Computed values

formula, symmetry, case, method, remark, result
Heusler MnCo₂Ge, -, "Ni dopant on a Co site, 25% Ni", DFT (PBE), -, DOS within ~0.4 eV of EF 0.528 states/eV per atom; total magnetic moment per cell 10.26 μB; maximum spin magnetic moment on a single atom 3.230 μB
Ti₂WMoS₈, Pmm2, -, vdW-DF-cx, "doubtful: the average over energy may be far from the value at the Fermi level itself, and can even change the other way", DOS within ~0.4 eV of EF 0.528 states/eV per atom
Mg₂Sc, P6₃/mmc, -, DFT (r2SCAN), -, DOS within ~0.4 eV of EF 0.974 states/eV per atom
L12-ordered Fe₃Pt, -, "neutral O interstitial defect, 32-atom cell", DFT (PBEsol), -, DOS within ~0.4 eV of EF 1.053 states/eV per atom; spin polarisation near the Fermi level -27.80 %; total magnetic moment per cell 66.03 μB; maximum spin magnetic moment on a single atom 2.609 μB
Ta2TiC3, Immm, -, DFT (PBEsol), -, DOS within ~0.4 eV of EF 0.298 states/eV per atom
Cu₁₅Al₄, P4/mmm, "Zn dopant on an Al site (site 2 of 2), 25% Zn", PBE+D3(BJ), -, DOS within ~0.4 eV of EF 0.299 states/eV per atom
Zr2CuSe4, I41/amd, -, DFT (PBEsol), -, DOS within ~0.4 eV of EF 0.381 states/eV per atom
Au₂PbPSb, Amm2, -, DFT (PBEsol), -, DOS within ~0.4 eV of EF 0.360 states/eV per atom
TiMo2SnS8, C2/m, -, r²SCAN+rVV10, -, DOS within ~0.4 eV of EF 0.476 states/eV per atom
Ti3CN2, P-3m1, "neutral N vacancy, 24-atom cell", r²SCAN+D3(BJ), -, DOS within ~0.4 eV of EF 0.353 states/eV per atom
CrMo₃C₂N₂, P3̄m1, -, BLYP, doubtful, DOS within ~0.4 eV of EF 0.403 states/eV per atom
Hf₂ZrCN₂, P3m1, "neutral native N interstitial, 24-atom cell", DFT (LDA), -, DOS within ~0.4 eV of EF 0.231 states/eV per atom
Cu, -, "substitutional Li atom, 1 in 27", LDA (VWN), "doubtful: the k-mesh, or the interpolation on it, may be too coarse", DOS within ~0.4 eV of EF 0.300 states/eV per atom
β-Sn, I41/amd, -, PW91, -, DOS within ~0.4 eV of EF 0.510 states/eV per atom
(0 1 0)-oriented MnP-type NiGe surface, -, 3.5 Å film, PBE+rVV10L, -, DOS within ~0.4 eV of EF 0.650 states/eV per atom
TaNbCN, R3m, "Sb dopant on a Nb site, 1 in 7", DFT (PBEsol), -, DOS within ~0.4 eV of EF 0.307 states/eV per atom
Fe₈PbSbAs₂, I4mm, -, rSCAN, -, DOS within ~0.4 eV of EF 0.538 states/eV per atom; spin polarisation near the Fermi level -27.37 %; maximum spin magnetic moment on a single atom 2.763 μB
Sn₂Si₅, R3m, -, DFT (r2SCAN), -, DOS within ~0.4 eV of EF 0.043 states/eV per atom
TaMoN₂, P3, "Sn dopant on a Mo site (site 2 of 3), 1 in 9", r²SCAN+SOC, -, DOS within ~0.4 eV of EF 0.449 states/eV per atom
A15 Mo₃Al, -, "neutral missing Al atom, 32-atom cell", DFT (PBE), "doubtful: the average over energy may be far from the value at the Fermi level itself, and can even change the other way", DOS within ~0.4 eV of EF 0.458 states/eV per atom
ordered LaMg₀.₇₅Zn₀.₂₅, Im3̄m, "neutral missing Mg atom, 32-atom cell", DFT (PBEsol), -, DOS within ~0.4 eV of EF 1.042 states/eV per atom
CsCl-type LiAg, -, -, DFT (PBE), doubtful, DOS within ~0.4 eV of EF 0.269 states/eV per atom
FeCoB, Ima2, "C dopant on a B site, 25% C", RPBE, -, DOS within ~0.4 eV of EF 0.801 states/eV per atom; spin polarisation near the Fermi level -36.69 %; total magnetic moment per cell 11.8 μB; maximum spin magnetic moment on a single atom 2.002 μB
LaAl₂, I4₁/amd, -, DFT (PBE), -, DOS within ~0.4 eV of EF 0.604 states/eV per atom
D023 HfAl₃, I4/mmm, "Nb dopant on a Hf site, 25% Nb", RPBE, -, DOS within ~0.4 eV of EF 0.320 states/eV per atom
cubic perovskite BaMoO₃, -, "neutral missing Ba atom, 40-atom cell", DFT (LDA), -, DOS within ~0.4 eV of EF 0.373 states/eV per atom
CoPt₂Ni, P2/m, -, DFT (PBEsol), -, DOS within ~0.4 eV of EF 1.282 states/eV per atom; spin polarisation near the Fermi level -47.29 %; maximum spin magnetic moment on a single atom 1.927 μB
Sn3Si, I-42d, -, DFT (PBEsol), -, DOS within ~0.4 eV of EF 0.469 states/eV per atom; enthalpy of mixing ΔH_mix with respect to pure I41/amd tin and I41/amd silicon 86.88 meV per atom
NbSi₂C₃, P3m1, "Y dopant on a Nb site, 25% Y", DFT (PBE), -, DOS within ~0.4 eV of EF 0.256 states/eV per atom
HfZrWMo₃, R3m, "Re dopant on a Mo site, 1 in 12", RPBE, -, DOS within ~0.4 eV of EF 0.539 states/eV per atom
RuCo₃Si₄, R3, "Bi dopant on a Si site (next to 5 Co, 2 Ru and 6 Si), 25% Bi", DFT (LDA), -, DOS within ~0.4 eV of EF 0.568 states/eV per atom; total magnetic moment per cell 0.000 μB; maximum spin magnetic moment on a single atom 0.000 μB
ordered RuGe₀.₂Si₀.₈, R3̄m, "Al dopant on a Si site (8-fold site), 25% Al", WC, -, DOS within ~0.4 eV of EF 0.208 states/eV per atom